{"compound": "HfZr7C5N3", "space_group": "Cm", "method": "DFT (PBE)", "volume [Å³/atom]": 12.7}